First-principles data

When Ga₄GeSb₂Te (Fmm2, No. 42) (Fmm2 order) is calculated with WC (remark: doubtful: it includes the strain energy of another functional's geometry), the energy relative to the I-42m order is 8.567 meV/atom.

We ran TPSS on HfTi₂Pt₄Sb₄ (C2, No. 5) (remark: doubtful: it includes the strain energy of another functional's geometry) and found that its energy relative to the I-42m order is -3.056 meV/atom.

We ran M06-SX on ordered Li₀.₅Na₀.₅AlSe₂ (Pmm2, No. 25) (remark: doubtful: it includes the strain energy of another functional's geometry) and found that its energy relative to the I-42m order is -2.099 meV/atom.

We ran PET-OMat-S (machine-learned potential) on ordered InAs₀.₂₅Sb₀.₇₅ (Pmm2, No. 25) and found that its energy relative to the I-42m order is 1.579 meV/atom.

When ordered CuIn₀.₅Ga₀.₅Te₂ (Pmm2, No. 25) is calculated with PBEsol, the energy relative to the I-42m order is 2.068 meV/atom.

We ran PBEsol on Na2InGaTe4 (Amm2) and found that its energy relative to the I-42m order is 6.037 meV/atom.

We ran r2SCAN-L on Ni3GeS4 (Pc) (remark: doubtful: it includes the strain energy of another functional's geometry) and found that its energy relative to the I-42m order is 21.98 meV/atom.

When ordered Hg₀.₇₅Zn₀.₂₅Te (Amm2, No. 38) is calculated with WC, the energy relative to the I-42m order is 9.389 meV/atom.

When BeCu₂PbSe₄ (Aem2, No. 39) is calculated with PBEsol+D3(BJ) (remark: doubtful: it includes the strain energy of another functional's geometry), the energy relative to the I-42m order is 10.05 meV/atom.

When NaCd₂InS₄ (Amm2, No. 38) is calculated with SevenNet-l3i5 (machine-learned potential), the energy relative to the I-42m order is 67.61 meV/atom.

When Cu₃AsS₄ (Pc, No. 7) is calculated with LDA (remark: doubtful: it includes the strain energy of another functional's geometry), the energy relative to the I-42m order is 54.22 meV/atom.

We ran mBEEF on Ga4SnSb2Te (Cm) (remark: doubtful: it includes the strain energy of another functional's geometry) and found that its energy relative to the I-42m order is 30.59 meV/atom.

When ordered Cd₀.₇₅Hg₀.₂₅Te (Amm2, No. 38) is calculated with LDA (remark: doubtful: it includes the strain energy of another functional's geometry), the energy relative to the I-42m order is 0.186 meV/atom.

We ran HSE06 on FrRb₂TaTe₄ (I4̄2m, No. 121) (I222 order) and found that its energy relative to the I-42m order is 0.010 meV/atom.

We ran revPBE0 on ordered Cd₀.₂₅Hg₀.₇₅S (Pmm2, No. 25) (remark: doubtful: it includes the strain energy of another functional's geometry) and found that its energy relative to the I-42m order is -0.082 meV/atom.

When AgCd₂AlS₄ (Ama2, No. 40) is calculated with HSEsol (remark: doubtful: it includes the strain energy of another functional's geometry), the energy relative to the I-42m order is 64.57 meV/atom.